Computed values

Q: What does harmonic transition-state theory on optB88-vdW//rev-vdW-DF2 give for the reaction Ru(Me-amd)(CO)2* → Ru(Me-amd)(CO)* + CO* on Ru(10-11) (Me-amd: N,N'-dimethylacetamidinate) (remark: the same calculation in rev-vdW-DF2 missed its lab check on barriers)?
A: The log10 of the forward rate constant in s⁻¹ (200 °C) is 9.8, the log10 of the forward rate constant in s⁻¹ (300 °C) is 10.4 and the log10 of the forward rate constant in s⁻¹ (400 °C) is 10.9.